1. NbMo₂Co₃ [No. 187]: r²SCAN net magnetic moment μ 0.4 Bohr magnetons per atom